DFT results

GGA-PBEsol run on MoWCoNi2Si4 (C2), C2 order with 0% unlike pairs finished: average DOS within approximately ±0.4 eV of the Fermi level = 0.526 states/eV per atom, energy relative to the Cm ordering = -0.364 meV/atom
GGA-PBEsol run on C15 CaPt2 (remark: without LO-TO splitting) finished: maximum zone-center phonon frequency (no LO-TO splitting) = 227 cm⁻¹
r2SCAN+rVV10 run on Pb2ZnO2Cl2 (C2/m) finished: harmonic average of the effective mass of holes over crystal directions = 1.068 mₑ
r²SCAN run on Mo5Cu (C2/m) finished: atomic volume = 15.2 A^3/atom
r²SCAN run on GdAuOSe (P4/nmm) finished: magnetization M = 1.75 μB per atom
OFR2 run on CdSiP2 (I-42d), -1.5% biaxial strain in the (001) plane finished: harmonic average of the effective mass of holes over crystal directions = 0.303 mₑ, strain energy E_s = 3.305 meV/atom, average in-plane stress (tensile positive) = -1.613 GPa [experiment: unstrained CdSiP2 (chalcopyrite, I-42d): hole mass 0.7 m_e]
HSE06+D3 run on C16H28N2S2Zn (C2) finished: atomic volume = 9.4 A^3/atom
GGA-PBEsol run on Sr3NbFe2O9 (P-3m1) finished: Debye temperature derived from elastic moduli = 582.9 K
GGA-PBEsol run on Sr2Zn3Al (P-6m2), -1% biaxial strain in the (11-20) plane finished: atomic volume = 24.3 A^3/atom
HSE run on wolframite-type indium vanadate, +2.4% biaxial strain in the (001) plane finished: theoretical energy gap = 3.01 eV
r²SCAN run on K2BaPtO4 (I-4m2) finished: unit-cell edge length a = 6.300 Å, unit cell dimension c = 6.998 Å, density = 5.675 g/cm3, mean nearest-neighbour distance = 2.233 Å
WC run on Na2CAs2 (I4/mmm) finished: softest optical mode frequency at q = 0 (negative if unstable) = 27.12 cm⁻¹
HSE run on RuAsP (P2/m) finished: theoretical E_g (direct) = 1.576 eV
PET-MAD-S 1.6 (machine-learned potential) run on Pt3Ag5 (Cmmm) finished: atomic volume = 16.4 A^3/atom
GGA-PBEsol run on NaLu2NbO6 (P21/c) finished: direction-averaged optical dielectric constant = 4.553, n_∞ (orientational average) = 2.134
OFR2 run on In4Al2N5As (P3m1), on the lattice of In4Ga2N5As finished: average DOS within approximately ±0.4 eV of the Fermi level = 0.185 states/eV per atom
GFN1-xTB (tight binding) run on Ga2AlAs3 (I-4m2), +2.4% biaxial strain in the (001) plane finished: atomic volume = 23.7 A^3/atom
PET-OMat-S (machine-learned potential) run on Au3InBi (P3m1) finished: elastic modulus C11 = 73.61 GPa, elastic modulus C12 = 73.42 GPa, elastic modulus C13 = 50.09 GPa, elastic modulus C33 = 68.00 GPa, elastic modulus C44 = 6.02 GPa
optB86b-vdW run on Au2InGa2 (P6_3/mmc), +3% uniaxial strain along [0001] finished: average DOS within approximately ±0.2 eV of the Fermi level = 0.342 states/eV per atom, longitudinal stress in uniaxial tension (+) or compression (−) = 3.134 GPa
GGA-PBEsol run on W2Co3Ni3 (R32), +2.25% biaxial strain in the (0001) plane, other dimensions held finished: average DOS within approximately ±0.2 eV of the Fermi level = 0.818 states/eV per atom, strain energy E_s = 22.26 meV/atom, average in-plane stress (tensile positive) = 13.20 GPa
BEEF-vdW run on Mn7PdN2 (P4/mmm) (remark: not the ground state; doubtful) finished: magnetization M = 0.73 μB per atom
GGA-PBEsol run on Ni3Au4 (I4/mmm), spins alternating (110) planes finished: density = 16.18 g/cm3, mean nearest-neighbour distance = 2.552 Å
rSCAN run on NaBaVF6 (P312) finished: magnetization M = 0.22 μB per atom
r²SCAN run on FeMg6Ge2 (P-62m), -3% biaxial strain in the (11-20) plane finished: unit-cell edge length a = 7.709 Å, unit cell dimension c = 3.057 Å, density = 3.579 g/cm3, mean nearest-neighbour distance = 2.752 Å, minimum first-shell distance around Mg = 2.668 Å, longest Mg–X distance (X = first-shell neighbor) = 3.159 Å